| Crystal | Case | Functional | Remark | Result |
|---|---|---|---|---|
| H-terminated Si(001)-(2×1) | reaction Ga(CH3)3(g) + H* → Ga(CH3)2* + CH4(g) (exchange with a surface group; the two bonds swap partners) at a surface Ge atom next to Ge, 2.36 nm² supercell | RPBE//r2SCAN+rVV10 | not checked against measurements | adsorption energy prior to reaction (negative values indicate binding) 0.28 eV; ΔE from infinitely separated reactants to infinitely separated products -0.82 eV; reaction energy from isolated reactants to adsorbed products (before desorption) -0.62 eV; gaseous product desorption energy -0.19 eV |
| a-Si₃N₄ surface at coverages of 4.3 nm⁻² for NH₂ and 4.3 nm⁻² for NH | etch step (*N)SiF3 + H2O(g) → *NH + SiF3(OH)(g) (H2O breaking the last Si-N back bond; once the site has reacted with 2 HF), Si site with initial Si-F bond lengths of 1.57, 1.58 and 1.59 Å and Si-N of 1.68 Å, cleavage of the 1.68 Å bond, 1.16 nm² surface cell | rev-vdW-DF2//r2SCAN+rVV10 | not checked against measurements; one patch of a glass that a learned potential made; one site of one small amorphous model; the reference surface relaxed to a lower form; the surface is metastable, as it has a lower form | pre-reaction adsorption energy (negative = favorable) -0.63 eV |
| AlN (101̄0) surface, otherwise clean | reaction GeH4(g) + NH2* → NH(GeH3)* + H2(g) (exchange with a surface group; the molecule's Ge atom gives one of its own H atoms to the leaving group, and takes the surface's) at a surface Al atom, neighbouring N atom carrying H, lateral cell area 1.23 nm² | HSE06-D3(BJ)//r2SCAN+rVV10 | not checked against measurements; the reference surface relaxed to a lower form; the surface rearranged as it relaxed | adsorption energy prior to reaction, negative for binding -0.68 eV; reaction energy after desorption of the gaseous product, relative to the separated reactants 0.20 eV; reaction energy from separated reactants to adsorbed products, before desorption -0.14 eV; product desorption energy 0.34 eV |
| α-cristobalite SiO2(101) with 4.9 single silanols per nm² | reaction O-H* + ReF6 → O-ReF5* + HF (first ligand exchange), 1.63 nm² cell | RPBE//r2SCAN+rVV10 | not checked against measurements | adsorption energy prior to reaction, negative for binding 0.23 eV; reaction energy after desorption of the gaseous product, relative to the separated reactants 0.01 eV; energy change from the separated reactants to the separated products, at the energetically preferred site found -0.07 eV; reaction energy from separated reactants to adsorbed products, before desorption 0.69 eV; product desorption energy -0.68 eV |
| otherwise Cl-passivated Ge(001)-2×1 surface | reaction NH3(g) → NH2* + H* (dissociative adsorption) at the two atoms of one dimer (bare Ge and bare Ge), 2.56 nm² surface cell | r2SCAN+rVV10 | not checked against measurements | adsorption energy prior to reaction, negative for binding -1.85 eV; ΔE_rxn from the separated reactants to the product -1.29 eV |
| clean GaN(11-20) | reaction Mg(C5H5)2(g) → MgC5H5* + C5H5* (dissociative adsorption; MgC5H5 goes to the Ga atom and C5H5 to the N atom) at two top atoms that face each other across a trough (bare Ga and bare N), 1.14 nm² cell | HSE06-D3(BJ)//r2SCAN+rVV10 | not checked against measurements | adsorption energy prior to reaction, negative for binding -2.11 eV |
| clean (001) surface of germanium with 2×1 periodicity | reaction GeH4(g) → GeH3* + H* (dissociative adsorption; GeH3 goes to the B atom and H to the Ge atom) at the two atoms of one dimer (bare Ge and bare B), 2.56 nm² surface cell | RPBE//r2SCAN+rVV10 | not checked against measurements | adsorption energy prior to reaction, negative for binding 0.14 eV; E(product, best site found) − E(separated reactants) -1.27 eV |
| stepped Si(001)-(2×1) with rebonded SB steps, H-terminated except at the reaction site | reaction SnH4(g) → SnH3* + H* (dissociative adsorption) at the two atoms of the upper terrace's last dimer (bare Si and bare Si), 4.73 nm² surface cell | rev-vdW-DF2//r2SCAN+rVV10 | not checked against measurements | adsorption energy prior to reaction, negative for binding -0.38 eV; ΔE_rxn from the separated reactants to the product -2.36 eV |
| fluorinated (1̄11) facet of m-ZrO₂ carrying 18.0 F per square nanometre | ligand transfer F* + AlCl2(CH3) → Cl* + AlFCl(CH3), which hands Cl to a top Zr atom (originally bonded to 5 F and 3 O), 1.33 nm² surface cell | r2SCAN+rVV10 | not checked against measurements; the starting site has a lower form; the surface is metastable, as it has a lower form | pre-reaction adsorption energy, negative for a bound state -1.42 eV; ΔE_r from isolated reactants to desorbed products 0.16 eV; reaction energy from the separated reactants to the adsorbed products, before desorption -1.47 eV; E_des of the gaseous product 1.63 eV |
| ZnF2(110) | ligand transfer F* + SiBr4 → Br* + SiFBr3, which hands Br to a top Zn atom (originally bonded to 5 F), 1.65 nm² cell | r2SCAN+rVV10 | not checked against measurements | pre-reaction adsorption energy, negative for a bound state -0.94 eV; ΔE_r from isolated reactants to desorbed products -0.96 eV; reaction energy from the separated reactants to the adsorbed products, before desorption -1.39 eV; E_des of the gaseous product 0.42 eV |
| bare zinc-blende ZnS(110) | etch step *ZnBr + HBr(g) → *ZnBr-Br + H (on 1 S), where Br is shared with Zn (HBr splitting its H-Br bond; once the site has reacted with 1 HBr), 1.22 nm² surface cell | r2SCAN+rVV10 | not checked against measurements | pre-reaction adsorption energy, negative for a bound state -0.93 eV; ΔE from the separated reactants to the product -0.68 eV |
| clean silver (111) surface | reaction Ti(NMe2)4 → Ti(NMe2)3* + NMe2* (dissociative adsorption), 1.15 nm² surface cell | rev-vdW-DF2//r2SCAN+rVV10 | not checked against measurements | adsorption energy prior to reaction, negative for binding -0.77 eV; ΔE_rxn from the separated reactants to the product -0.03 eV |
| clean molybdenum (110) surface | reaction CCTBA → CO* + C11H10Co2O5* (dissociative adsorption), 1.12 nm² surface cell | rev-vdW-DF2//r2SCAN+rVV10 | not checked against measurements | adsorption energy prior to reaction, negative for binding -5.41 eV; ΔE_rxn from the separated reactants to the product -5.10 eV; E(product, best site found) − E(separated reactants) -7.22 eV |
| bare Nb(110) | reaction TiCl4 → TiCl3* + Cl* (dissociative adsorption), 1.23 nm² cell | rev-vdW-DF2//r2SCAN+rVV10 | not checked against measurements; a more strongly bound state lies off this path | adsorption energy prior to reaction, negative for binding -3.77 eV |
| otherwise H-passivated Ge(001)-2×1 surface | reaction AsH2C(CH3)3(g) → AsHC(CH3)3* + H* (dissociative adsorption; AsHC(CH3)3 goes to the Ge atom and H to the Sn atom) at the two atoms of one dimer (bare Ge and bare Sn), 2.56 nm² surface cell | rev-vdW-DF2//r2SCAN+rVV10 | not checked against measurements | adsorption energy prior to reaction, negative for binding -1.08 eV; ΔE_rxn from the separated reactants to the product -1.24 eV |
| clean β2(2×4)-reconstructed GaAs(001) | reaction Si2H6(g) → SiH3* + SiH3* (dissociative adsorption; SiH3 goes to the Ga atom and SiH3 to the As atom) at a threefold atom at the trench's edge and the dimer atom that it bears (bare Ga and bare As), 2.55 nm² surface cell | HSE06-D3(BJ)//r2SCAN+rVV10 | not checked against measurements | adsorption energy prior to reaction, negative for binding -0.82 eV; ΔE_rxn from the separated reactants to the product -1.40 eV |